compound  space group  functional  remark  calculated offset of the absorption onset above the band gap [eV]  photon energy hν at the 10 per micron onset of direct absorption [eV]  absorption coefficient at 589 nm from direct transitions [per μm]  ideal PCE at 0.5 μm absorber thickness (direct transitions only) [%]
LiLa4RhO8  Cmmm  r²SCAN shifted to the HSE06 gap  -  0.02  2.74  0.017  10.2
Gd4Cr4O11  P1  r²SCAN+U shifted to the HSE06 gap  -  0.02  2.75  0.00  10.0
α-HC(NH2)2SnI3  Amm2  r²SCAN shifted to the HSE06 gap+SOC  -  0.13  1.72  21  22.6
CsK3Cd2Pb2  Pm  r²SCAN shifted to the HSE06 gap+SOC  -  0.37  1.26  63  3.3
K3La2DyTe6  C2/m  r²SCAN+rVV10 shifted to the HSE06 gap  4f levels left out  0.65  2.90  0.00  5.8
Sr2LuWO6  C2/m  r²SCAN+U shifted to the HSE06 gap  -  1.60  2.89  0.27  7.4
Ba2ZnZrSe5  Cmc21  r²SCAN+rVV10 shifted to the HSE06 gap  -  0.38  2.75  1.8  21.6
AgBiPtS3  P212121  r²SCAN shifted to the HSE06 gap  -  0.10  2.01  21  28.3